DFT results

r²SCAN run on BaNiRhAs₂ (space group I4̄m2) finished: absorption cross section per particle volume (C_abs/V) for a small sphere immersed in water, 400 to 700 nm = 21 μm²/μm³, absorption cross section per particle volume (C_abs/V) for a small sphere immersed in water, 700 to 1350 nm = 12 μm²/μm³
r²SCAN run on Au2PdIn (space group F-43m) finished: absorption cross section per particle volume (C_abs/V) for a small sphere immersed in water, 400 to 700 nm = 32 μm²/μm³, absorption cross section per particle volume (C_abs/V) for a small sphere immersed in water, 700 to 1350 nm = 0.88 μm²/μm³